{"compound": "CaAl₂Se₂S₂", "space_group": "Cccm, No. 66", "method": "diffusion Monte Carlo on cohesion (with LDA's fixed nodes)", "cohesive energy by diffusion Monte Carlo [eV per atom]": 4.41}
{"compound": "Na₅SiP₃", "space_group": "P2₁/c, No. 14", "method": "diffusion Monte Carlo on cohesion (with LDA's fixed nodes)", "cohesive energy by diffusion Monte Carlo [eV per atom]": 2.77}
{"compound": "RbSc₅Te₈", "space_group": "C2/m, No. 12", "method": "diffusion Monte Carlo on cohesion (with LDA's fixed nodes)", "cohesive energy by diffusion Monte Carlo [eV per atom]": 4.32}
{"compound": "indium fluoride", "space_group": "R3̄c, No. 167", "method": "diffusion Monte Carlo on cohesion (with LDA's fixed nodes)", "cohesive energy by diffusion Monte Carlo [eV per atom]": 4.10, "experimental value": "cohesive energy 4.31 eV per atom (heats of formation)"}
{"compound": "cesium hexafluorobromate", "space_group": "R3̄, No. 148", "method": "diffusion Monte Carlo on cohesion (with LDA's fixed nodes)", "cohesive energy by diffusion Monte Carlo [eV per atom]": 2.30}
{"compound": "K2NiF4-type K₂MgF₄", "method": "diffusion Monte Carlo on cohesion (with LDA's fixed nodes)", "cohesive energy by diffusion Monte Carlo [eV per atom]": 4.349}
{"compound": "Rb₂AsS₃", "space_group": "C2/m, No. 12", "method": "diffusion Monte Carlo on cohesion (with LDA's fixed nodes)", "cohesive energy by diffusion Monte Carlo [eV per atom]": 3.174}
{"compound": "lithium calcium silicate", "space_group": "I4̄2m, No. 121", "method": "diffusion Monte Carlo on cohesion (with LDA's fixed nodes)", "cohesive energy by diffusion Monte Carlo [eV per atom]": 5.58}
{"compound": "Ba₆ZrO₈", "space_group": "Fm3̄m, No. 225", "method": "diffusion Monte Carlo on cohesion (with LDA's fixed nodes)", "cohesive energy by diffusion Monte Carlo [eV per atom]": 5.63}
{"compound": "Cs₃SbH₂", "space_group": "P1̄, No. 2", "method": "diffusion Monte Carlo on cohesion (with LDA's fixed nodes)", "cohesive energy by diffusion Monte Carlo [eV per atom]": 2.01}
{"compound": "barium pyroborate", "space_group": "P2₁/c, No. 14", "method": "diffusion Monte Carlo on cohesion (with LDA's fixed nodes)", "cohesive energy by diffusion Monte Carlo [eV per atom]": 6.29}
{"compound": "Mg5Te4S", "space_group": "Immm", "method": "diffusion Monte Carlo on cohesion (with LDA's fixed nodes)", "cohesive energy by diffusion Monte Carlo [eV per atom]": 3.16}
{"compound": "Cs₂Ca₂TeO₆", "space_group": "R3̄, No. 148", "method": "diffusion Monte Carlo on cohesion (with LDA's fixed nodes)", "cohesive energy by diffusion Monte Carlo [eV per atom]": 4.26}
{"compound": "K2SO4", "space_group": "Pnma", "method": "diffusion Monte Carlo on cohesion (with LDA's fixed nodes)", "cohesive energy by diffusion Monte Carlo [eV per atom]": 4.27}
{"compound": "Li₂Ca₄Si₄O₁₃", "space_group": "P1̄, No. 2", "method": "diffusion Monte Carlo on cohesion (with LDA's fixed nodes)", "cohesive energy by diffusion Monte Carlo [eV per atom]": 6.07}
{"compound": "Al₂Te₂Se", "space_group": "Imm2, No. 44", "method": "diffusion Monte Carlo on cohesion (with LDA's fixed nodes)", "cohesive energy by diffusion Monte Carlo [eV per atom]": 3.64}
{"compound": "(N₂H₆)(AsF₃)F₂", "space_group": "Pnn2, No. 34", "method": "diffusion Monte Carlo on cohesion (with LDA's fixed nodes)", "cohesive energy by diffusion Monte Carlo [eV per atom]": 3.48}
{"compound": "ordered BeTe₀.₅Se₀.₅", "space_group": "I4̄2d, No. 122", "method": "diffusion Monte Carlo on cohesion (with LDA's fixed nodes)", "cohesive energy by diffusion Monte Carlo [eV per atom]": 3.67}
{"compound": "lithium zinc nitride", "space_group": "F4̄3m, No. 216", "method": "diffusion Monte Carlo on cohesion (with LDA's fixed nodes)", "cohesive energy by diffusion Monte Carlo [eV per atom]": 3.01}
{"compound": "SrAl₂As₂O₇", "space_group": "R3̄, No. 148", "method": "diffusion Monte Carlo on cohesion (with LDA's fixed nodes)", "cohesive energy by diffusion Monte Carlo [eV per atom]": 5.41}
{"compound": "(NH₄)₄(CO₃)(HCO₃)₂·H₂O", "space_group": "Fmm2, No. 42", "method": "diffusion Monte Carlo on cohesion (with LDA's fixed nodes)", "cohesive energy by diffusion Monte Carlo [eV per atom]": 4.08}
{"compound": "BeSiAsP", "space_group": "Cc, No. 9", "method": "diffusion Monte Carlo on cohesion (with LDA's fixed nodes)", "cohesive energy by diffusion Monte Carlo [eV per atom]": 3.95}
{"compound": "Ca5Al2Si3O14", "space_group": "P1", "method": "diffusion Monte Carlo on cohesion (with LDA's fixed nodes)", "cohesive energy by diffusion Monte Carlo [eV per atom]": 6.21}
{"compound": "(C₄H₆O₄)(CH₄ON₂)", "space_group": "P1̄, No. 2", "method": "diffusion Monte Carlo on cohesion (with LDA's fixed nodes)", "cohesive energy by diffusion Monte Carlo [eV per atom]": 4.52}